First-principles data

HSE predicts that TiNb<sub>5</sub>W<sub>2</sub>Co<sub>4</sub> in I4/mmm, No. 139 has a magnetic moment per atom of 0.48 μ_B/atom.

PET-OMAD-S (machine-learned potential) gives La2Rh2Bi in P4/mbm a modulus of rigidity (Hill average) of 23.07 GPa, a Hill-averaged Young's modulus of 63.53 GPa, an elastic stiffness constant C<sub>11</sub> of 107.8 GPa, an elastic stiffness constant C<sub>12</sub> of 80.19 GPa, an elastic stiffness constant C<sub>13</sub> of 72.44 GPa and an elastic stiffness constant C<sub>33</sub> of 108.8 GPa.

LDA predicts that a neutral Mo vacancy (14-fold site) in Mo<sub>2</sub>N in Pmmn, No. 59 (calculated in a cell of 24 atoms) has an electronic density of states near the Fermi level (within about 0.4 eV) of 0.532 states/eV per atom.

MACE-MPA-0 (machine-learned potential) gives Hf<sub>12</sub>Co<sub>3</sub>Pt in Fm-3, No. 202 a heat of formation of -0.06 eV atom⁻¹.

r²SCAN gives NbMo<sub>3</sub> in P4/mmm, No. 123 an electronic density of states near the Fermi level (within about 0.4 eV) of 0.505 states/eV per atom.

HSEsol gives the (010) surface of Cu2ZnSiSSe3 in Cm (11.5 Å film) a computed band gap E<sub>g</sub> of 2.15 eV.

HSE predicts that a neutral Ir-on-Pt antisite in IrPt3 in Pm-3m (32-atom cell, Ir-rich) (remark: doubtful: it includes the strain energy of another functional's geometry) has a formation energy E<sub>f</sub> of 0.23 eV.

r²SCAN predicts that a neutral Ta vacancy in Ta3W in R-3m (32-atom cell, W-rich) has a formation energy E<sub>f</sub> of 3.41 eV.

OFR2 gives a substitutional Li impurity at the Pd site (site 1 of 2) in La<sub>8</sub>PtPd<sub>5</sub> in I-4, No. 82 (1 of 10 replaced) an electronic density of states near the Fermi level (within about 0.4 eV) of 1.048 states/eV per atom.

HSE gives a neutral Au-on-Zn antisite in MgScAu4Zn2 in R-3m (32-atom cell) an electronic density of states near the Fermi level (within about 0.4 eV) of 0.268 states/eV per atom.

r²SCAN predicts that Sn substituting for Mg in Mg3La4 in Cmmm (1 in 12) has a unit-cell edge length a of 6.186 Å, a b of 10.70 Å, a cell length c of 6.729 Å, a mean dopant–neighbour distance over the 4 closest atoms of 3.105 Å and a volumetric strain based on volume per atom of -0.748 %.

r²SCAN gives a (11-20) slab of YZnAsO in R-3m, No. 166 (5.9 Å thin film) an ionisation energy of 4.33 eV.

GGA-PBEsol gives a neutral Te vacancy (site 1 of 2) in Ba2CuTeO6 in C2/m (40-atom cell) a cell spin magnetic moment of 2 μB and a highest spin moment of any atom of 0.400 μB.

SevenNet-l3i5 (machine-learned potential) gives a substitutional In impurity at the Nb site in A15 Nb<sub>3</sub>Te (1 of 24 replaced) a substitution energy E<sub>sub</sub> of 1.69 eV.

LDA gives a neutral Li interstitial defect in NbW<sub>3</sub>Se<sub>6</sub>Te<sub>2</sub> in Pm, No. 6 (calculated in a cell of 24 atoms) (remark: doubtful: the cells may differ in a second way, such as a distortion that only some of them made, so their differences needn't come from the stated change) an electronic density of states near the Fermi level (within about 0.4 eV) of 0.217 states/eV per atom.

BEEF-vdW predicts that CoPdNi<sub>2</sub> in P-6m2, No. 187 has an electronic density of states near the Fermi level (within about 0.2 eV) of 1.269 states/eV per atom, an average Fermi velocity of 2.688 10⁵ m/s, a degree of spin polarisation around E<sub>F</sub> of -72.94 % and a highest spin moment of any atom of 1.795 μB.